DFT results

NbW5 (space group Cmmm), at 12 GPa by PBEsol => density of electronic states g(E) within roughly 0.2 eV on either side of the Fermi level 0.407 states/eV per atom